First-principles data

| compound | symmetry | theory | formation energy [eV/atom] |
|---|---|---|---|
| CsBeNbO4 (cesium beryllium niobium oxide) | F-43m | r2SCAN+rVV10 | -2.8 |